Simulation summary

Task: estimate the DFT (r2SCAN) result for an O atom (bonded to 2 In and 1 Zn; 2.97 Å from the defect) at an O vacancy holding two H (charge +2; as one H on metal and a hydroxyl; the missing O was bonded to 2 In, 1 Ga and 1 Zn; nearest metals In at 2.0 Å, Zn at 2.1 Å, Ga at 2.3 Å, In at 2.8 Å and Zn at 3.2 Å) in amorphous InGaZnO4 (remark: such values missed their lab check; a learned potential made the glass).
Answer: electric quadrupole coupling constant C_Q of the O-17 nucleus 5.53 MHz and EFG tensor asymmetry 0.51